Calculated properties

pristine TiN(100), surface Ti atom (bonded to 5 N, and to N of the adsorbate; 0.1 Å below the adsorbate-free surface's top heavy atom) beside intact adsorbed trimethyl(pyrrolidino)silane, areal coverage of 0.86 per square nanometer | r2SCAN ΔSCF on r2SCAN+rVV10 geometries (remark: its lab check passed, but had no case like this; its calibration, in a metal, may not carry over) | EB(Ti 2p3/2) (EF = 0, calibrated to one experimental line): 454.90 eV
clean C54-TiSi2(001), surface Ti atom (bonded to 8 Si, and to Cl and Hf of the adsorbate; level with the adsorbate-free surface's top heavy atom; one of 2 alike) beside intact adsorbed HfCl4, areal coverage of 0.64 per square nanometer | RPBE ΔSCF on r2SCAN+rVV10 geometries (remark: its lab check passed, but had no case like this; the thin slab distorts; the surface is metastable, as it has a lower form; partly dissociated, with a bond stretched by over 18%; its calibration, in a metal, may not carry over) | EB(Ti 2p3/2) (EF = 0, calibrated to one experimental line): 453.94 eV